DFT results

Calculations on monoclinic CuCd2InSe4 in Cm (+2% biaxial strain in (010), no Poisson relaxation) with SevenNet-0 (machine-learned potential) yield a softest optical mode frequency at q = 0 (negative if unstable) of 35.33 cm^-1. Calculations on AgHS in Aem2 (+0.75% biaxial strain in the (100) plane) with G0W0+BSE yield a BSE refractive index at 589 nm of 2.428. With r²SCAN, we obtain for trigonal Nb2W3Cr4 in P-3m1 a softest optical mode frequency at q = 0 (negative if unstable) of 120.6 cm^-1. With PET-OMat-S (machine-learned potential), we obtain for MoV4 in P-1 a cell volume per atom of 13.9 A^3/atom.